La2Cu2Ga (space group P4/mbm, no. 127) by DFT (PBEsol) => K_0 66 GPa
Sc2FeSiGe (space group C2/m, no. 12) by SevenNet-0 (machine-learned potential) => K_0 105 GPa
Pb5STe4 (space group Immm) by GFN1-xTB (tight binding) => K_0 97 GPa
Ge3C (space group Imm2, no. 44) by GFN1-xTB (tight binding) => K_0 98 GPa